DFT results

Compound & Space group & Functional & Result \\
\hline
tetragonal Fr2US4 & I4/mmm & r2SCAN+rVV10 & hole mass (in the ab plane) 1.1 m_e; hole mass (along c) 10 m_e \\
monoclinic CoFeSe4 & P2_1/c & r2SCAN & plasma frequency 1.32 eV; rms Fermi velocity 1.97 ×10⁵ m/s; resistivity times mean free path 61.2 ×10⁻¹⁶ Ω m²; lowest plasma frequency 0.97 eV; highest plasma frequency 1.52 eV; resistivity times mean free path along best axis 47.9 ×10⁻¹⁶ Ω m² \\
hexagonal BaLaAu4 & P6/mmm & r2SCAN & elastic constant (C11) 107 GPa; elastic constant (C12) 89.9 GPa; elastic constant (C13) 36.9 GPa; elastic constant (C33) 64.5 GPa; elastic constant (C44) 14.2 GPa \\
tetragonal ZrTi4Rh5 & P4/mmm & r2SCAN & electrons per atom (filled shells, Zr 4d) 3.0; band centre from the Fermi level (filled shells, Zr 4d) -2.15 eV; electrons per atom (filled shells, Ti 3d) 2.7; band centre from the Fermi level (filled shells, Ti 3d) -2.99 eV; electrons per atom (filled shells, Rh 4d) 8.3; band centre from the Fermi level (filled shells, Rh 4d) -3.56 eV \\